DFT results

Crystal & Symmetry & System & Theory & Remark & Result \\
\hline
ScYAsTe & R3m & (11-20)-oriented surface, 4.0 Å thick & DFT (LDA) & - & density of states within about 0.2 eV of the Fermi energy 0.797 states/eV per atom \\
C14 Laves phase Os2Gd & - & neutral v_Os (site 2 of 2), periodic cell with 36 atoms & DFT-PBEsol & - & average outward movement of the atoms coordinating the defect site 0.012 Å; largest displacement magnitude among host-lattice atoms 0.126 Å \\
alpha2-AlTi3 & - & (10-11)-oriented surface, 16.8 Å thick & DFT-PBEsol & - & γ_surf 2.28 J/m² \\
BiBaBS4 & P-1 & In_B, 1 of 6 replaced & DFT (LDA) & doubtful: it includes the strain energy of another functional's geometry & energy of substitution 0.97 eV \\